Computed values

Within GGA-PBE, tetragonal LiAu3 (I4/mmm) is found to have a theoretical band gap of 0.00 eV. monoclinic Nb2Mo3 (C2/m) (+1% uniaxial strain parallel to [100]) was studied in GGA-PBEsol, where its theoretical band gap equals 0.00 eV.